Computed values

Formula, System, Method, Remark, Result
amorphous InGaZnO4 of low density (5.53 g/cm³), "Ga atom (bonded to 4 O; 3.42 Å from the defect) (the lower in coupling of 2 such) at interstitial H (charge +1; as a hydroxyl; nearest metals Ga at 2.3 Å, Zn at 2.6 Å, Zn at 2.7 Å, Ga at 2.9 Å and In at 3.1 Å)", DFT-r2SCAN, such values missed their lab check; a learned potential made the glass, C_Q(⁷¹Ga) -12.9 MHz; EFG tensor asymmetry 0.76
a-In-Ga-O (cation ratio In:Ga = 1:5), "Ga atom (bonded to 4 O at 1.84 to 1.88 Å) (the lower in coupling of 2 such), quenched sample no. 1, free of defects", HSE06 on r2SCAN geometries, such values missed their lab check; a learned potential made the glass, C_Q(⁷¹Ga) 13.5 MHz
amorphous Ga₂O₃, "Ga atom (bonded to 5 O; 3.73 Å from the defect) at an O vacancy holding one H (charge -1; as H on metal; the missing O was bonded to 3 Ga; nearest metals Ga at 1.6 Å, Ga at 1.6 Å, Ga at 2.1 Å, Ga at 3.3 Å and Ga at 3.4 Å)", LAK on r2SCAN geometries, "such values missed their lab check; a learned potential made the glass; metals trap two of the electrons, and in HSE06 such forms are almost never as stable as charge +1; the sign means little, as η is near 1", C_Q(⁷¹Ga) -29.8 MHz
a-Ga-Zn-O (cation ratio Ga:Zn = 2:1), "Ga atom (bonded to 5 O at 1.90 to 1.99 Å), quenched sample no. 1, free of defects", DFT-r2SCAN, such values missed their lab check; a learned potential made the glass, C_Q(⁷¹Ga) -14.3 MHz; EFG tensor asymmetry 0.88
a-In-Ga-O (cation ratio In:Ga = 1:1), "Ga atom (bonded to 4 O; 3.72 Å from the defect) at an O vacancy holding one H (charge +1; as H on metal; the missing O was bonded to 3 In and 1 Ga; nearest metals Ga at 1.8 Å, In at 2.3 Å, In at 2.4 Å, Ga at 3.2 Å and In at 3.3 Å)", DFT-r2SCAN, such values missed their lab check; a learned potential made the glass, C_Q(⁷¹Ga) 9.5 MHz; EFG tensor asymmetry 0.63
"amorphous mixed oxide of indium, gallium and zinc in the atomic proportions 4:1:1", "Ga atom (bonded to 5 O at 1.86 to 2.13 Å) (the higher in coupling of 2 such), quenched sample no. 4, free of defects", HSE06 on r2SCAN geometries, "such values missed their lab check; a learned potential made the glass; the sign means little, as η is near 1", C_Q(⁷¹Ga) 9.5 MHz
a-In-Ga-O (cation ratio In:Ga = 1:2), "Ga atom (neighbours O at 1.81, 1.84, 1.86 and 1.91 Å; nearest metal Ga at 2.71 Å; 3.41 Å from the defect) at an O vacancy (charge +2; the missing O was bonded to 1 In and 2 Ga; nearest metals Ga at 2.1 Å, In at 2.1 Å, Ga at 2.2 Å, Ga at 2.6 Å and Ga at 3.4 Å)", HSE06 on r2SCAN geometries, such values missed their lab check; a learned potential made the glass; includes a lasting rearrangement of the glass, C_Q(⁷¹Ga) 30.3 MHz; EFG tensor asymmetry 0.29
a-Ga-Zn-O (cation ratio Ga:Zn = 1:5), "Ga atom (with a share of the trapped electrons; neighbours O at 1.84, 1.89 and 1.95 Å; nearest metal Zn at 2.34 Å; 2.46 Å from the defect) at an O vacancy holding one H (charge -1; as H on metal; the missing O was bonded to 2 Ga and 1 Zn; nearest metals Ga at 1.7 Å, Zn at 1.8 Å, Ga at 2.5 Å, Zn at 3.1 Å and Zn at 3.3 Å)", DFT-r2SCAN, "such values missed their lab check; a learned potential made the glass; metals trap two of the electrons, and in HSE06 such forms are almost never as stable as charge +1", C_Q(⁷¹Ga) 29.4 MHz; EFG tensor asymmetry 0.68